Computed values

- rhombohedral Sn2Au4MgSr (#166): DFT (r2SCAN) abs. cross section per particle volume (small sphere in water, 400–700 nm) 16 μm²/μm³, abs. cross section per particle volume (small sphere in water, 700–1350 nm) 3.3 μm²/μm³
- monoclinic NbCoTe2 (#14): r2SCAN+rVV10 abs. cross section per particle volume (small sphere in water, 400–700 nm) 12 μm²/μm³, abs. cross section per particle volume (small sphere in water, 700–1350 nm) 4.8 μm²/μm³
- orthorhombic Ga11La3 (#71): DFT (r2SCAN) abs. cross section per particle volume (small sphere in water, 400–700 nm) 11 μm²/μm³, abs. cross section per particle volume (small sphere in water, 700–1350 nm) 3.5 μm²/μm³
- Zr8O3N (C2/m): DFT (r2SCAN) abs. cross section per particle volume (small sphere in water, 400–700 nm) 17 μm²/μm³, abs. cross section per particle volume (small sphere in water, 700–1350 nm) 4.9 μm²/μm³
- BaLaMn2O5 (P4/mmm): r2SCAN+U abs. cross section per particle volume (small sphere in water, 400–700 nm) 2.4 μm²/μm³, abs. cross section per particle volume (small sphere in water, 700–1350 nm) 18 μm²/μm³
- hexagonal MnLaGe3 (#194): DFT (r2SCAN) abs. cross section per particle volume (small sphere in water, 400–700 nm) 12 μm²/μm³, abs. cross section per particle volume (small sphere in water, 700–1350 nm) 5.0 μm²/μm³
- HfPd14Cu (P4/mmm): DFT (r2SCAN) abs. cross section per particle volume (small sphere in water, 400–700 nm) 16 μm²/μm³, abs. cross section per particle volume (small sphere in water, 700–1350 nm) 3.4 μm²/μm³
- tetragonal Al5Ni2TaTi2 (#127): DFT (r2SCAN) abs. cross section per particle volume (small sphere in water, 400–700 nm) 16 μm²/μm³, abs. cross section per particle volume (small sphere in water, 700–1350 nm) 5.1 μm²/μm³
- trigonal Ga2V4CN (#164): DFT (r2SCAN) abs. cross section per particle volume (small sphere in water, 400–700 nm) 11 μm²/μm³, abs. cross section per particle volume (small sphere in water, 700–1350 nm) 6.2 μm²/μm³
- SrCa2Ge4 (Immm): DFT (r2SCAN) abs. cross section per particle volume (small sphere in water, 400–700 nm) 9.6 μm²/μm³, abs. cross section per particle volume (small sphere in water, 700–1350 nm) 12 μm²/μm³
- trigonal Zn2Cu2La3P4 (#164): DFT (r2SCAN) abs. cross section per particle volume (small sphere in water, 400–700 nm) 12 μm²/μm³, abs. cross section per particle volume (small sphere in water, 700–1350 nm) 4.4 μm²/μm³
- orthorhombic Rh2RuSc3Si3 (#38): DFT (r2SCAN) abs. cross section per particle volume (small sphere in water, 400–700 nm) 15 μm²/μm³, abs. cross section per particle volume (small sphere in water, 700–1350 nm) 4.0 μm²/μm³
- trigonal Sn2Pt2AcLi (#164): DFT (r2SCAN) abs. cross section per particle volume (small sphere in water, 400–700 nm) 24 μm²/μm³, abs. cross section per particle volume (small sphere in water, 700–1350 nm) 5.7 μm²/μm³
- orthorhombic Cu5Pt2B (#55): DFT (r2SCAN) abs. cross section per particle volume (small sphere in water, 400–700 nm) 21 μm²/μm³, abs. cross section per particle volume (small sphere in water, 700–1350 nm) 4.7 μm²/μm³
- Mg4Pd5Cu (P4/mmm): DFT (r2SCAN) abs. cross section per particle volume (small sphere in water, 400–700 nm) 27 μm²/μm³, abs. cross section per particle volume (small sphere in water, 700–1350 nm) 4.1 μm²/μm³
- tetragonal GaZn4Cu3La2 (#115): DFT (r2SCAN) abs. cross section per particle volume (small sphere in water, 400–700 nm) 23 μm²/μm³, abs. cross section per particle volume (small sphere in water, 700–1350 nm) 4.2 μm²/μm³
- monoclinic NiGeP3 (#9): DFT (r2SCAN) abs. cross section per particle volume (small sphere in water, 400–700 nm) 11 μm²/μm³, abs. cross section per particle volume (small sphere in water, 700–1350 nm) 6.9 μm²/μm³
- monoclinic Pd5NiAs4 (#12): DFT (r2SCAN) abs. cross section per particle volume (small sphere in water, 400–700 nm) 20 μm²/μm³, abs. cross section per particle volume (small sphere in water, 700–1350 nm) 4.1 μm²/μm³
- tetragonal BeCoNpP2 (#119): DFT (r2SCAN) abs. cross section per particle volume (small sphere in water, 400–700 nm) 16 μm²/μm³, abs. cross section per particle volume (small sphere in water, 700–1350 nm) 5.1 μm²/μm³
- tetragonal Au2AgV (#123): DFT (r2SCAN) abs. cross section per particle volume (small sphere in water, 400–700 nm) 18 μm²/μm³, abs. cross section per particle volume (small sphere in water, 700–1350 nm) 3.9 μm²/μm³
- ScNbB3 (Cmcm): DFT (r2SCAN) abs. cross section per particle volume (small sphere in water, 400–700 nm) 13 μm²/μm³, abs. cross section per particle volume (small sphere in water, 700–1350 nm) 6.9 μm²/μm³
- La4Ru2In5 (P2/m): DFT (r2SCAN) abs. cross section per particle volume (small sphere in water, 400–700 nm) 19 μm²/μm³, abs. cross section per particle volume (small sphere in water, 700–1350 nm) 4.8 μm²/μm³
- orthorhombic Cu4Zr2YGe4 (#71): DFT (r2SCAN) abs. cross section per particle volume (small sphere in water, 400–700 nm) 11 μm²/μm³, abs. cross section per particle volume (small sphere in water, 700–1350 nm) 4.8 μm²/μm³
- A15 GaNb3 (#223): DFT (r2SCAN) abs. cross section per particle volume (small sphere in water, 400–700 nm) 11 μm²/μm³, abs. cross section per particle volume (small sphere in water, 700–1350 nm) 4.7 μm²/μm³
- Ni2VGa (I4/mmm): DFT (r2SCAN) abs. cross section per particle volume (small sphere in water, 400–700 nm) 9.4 μm²/μm³, abs. cross section per particle volume (small sphere in water, 700–1350 nm) 5.5 μm²/μm³
- orthorhombic Ni2P (dinickel phosphide) (#62): DFT (r2SCAN) abs. cross section per particle volume (small sphere in water, 400–700 nm) 17 μm²/μm³, abs. cross section per particle volume (small sphere in water, 700–1350 nm) 6.2 μm²/μm³
- tetragonal Ga2Rh2CaB (#123): DFT (r2SCAN) abs. cross section per particle volume (small sphere in water, 400–700 nm) 18 μm²/μm³, abs. cross section per particle volume (small sphere in water, 700–1350 nm) 6.5 μm²/μm³
- orthorhombic Ga4AgPdSc2 (#38): DFT (r2SCAN) abs. cross section per particle volume (small sphere in water, 400–700 nm) 14 μm²/μm³, abs. cross section per particle volume (small sphere in water, 700–1350 nm) 4.7 μm²/μm³
- ThSc4Mg3 (P4/mmm): DFT (r2SCAN) abs. cross section per particle volume (small sphere in water, 400–700 nm) 18 μm²/μm³, abs. cross section per particle volume (small sphere in water, 700–1350 nm) 5.6 μm²/μm³
- tetragonal Ga5PtHf (#123): DFT (r2SCAN) abs. cross section per particle volume (small sphere in water, 400–700 nm) 14 μm²/μm³, abs. cross section per particle volume (small sphere in water, 700–1350 nm) 4.1 μm²/μm³
- tetragonal GaRh4Y5 (#123): DFT (r2SCAN) abs. cross section per particle volume (small sphere in water, 400–700 nm) 21 μm²/μm³, abs. cross section per particle volume (small sphere in water, 700–1350 nm) 6.3 μm²/μm³
- tetragonal FeV3 (#123): DFT (r2SCAN) abs. cross section per particle volume (small sphere in water, 400–700 nm) 11 μm²/μm³, abs. cross section per particle volume (small sphere in water, 700–1350 nm) 3.8 μm²/μm³